| Formula | System | Method | min. O-Ru bond distance [Å] | Maximum O–Ru bond length [Å] | Surface–adsorbate O–Al bond length [Å] |
|---|---|---|---|---|---|
| O-precovered Ru(0001) (0.25 ML, hcp sites, 2×2) | surface O atom (bonded to 3 Ru, and to Al of the adsorbate; 0.1 Å above the adsorbate-free surface's top heavy atom) beside intact adsorbed AlCl3, θ = 0.99 nm⁻² | r2SCAN+rVV10 | 2.09 | 2.11 | 1.79 |